First-principles data

formula  case  functional  remark  result
amorphous SiO2 with 1.4 free OH per nm²  etch step (*O)3SiF + HF(g) → (*O)2SiF2 + *OH (HF breaking the Si-O back bond), at the Si that starts bonded to F at 1.58, O at 1.63, O at 1.63 and O at 1.65 Å, whose 1.65 Å bond breaks, 1.45 nm² cell  rev-vdW-DF2//r2SCAN+rVV10  not checked against measurements; one patch of a glass that a learned potential made; one site of one small amorphous model; the surface is metastable, as it has a lower form  reactant adsorption energy (negative if bound) -0.58 eV
Si(100)-2×1 with the dangling bond of every dimer atom saturated by one Br  etch step (*Si)2(*SiBr)SiBr + H2O(g) → (*Si)2SiBr(OH) + *SiHBr (H2O breaking the Si-Si dimer bond), 1.18 nm² slab model  RPBE//r2SCAN+rVV10  not checked against measurements  reactant adsorption energy (negative if bound) 0.03 eV; product energy relative to the separated reactants 1.06 eV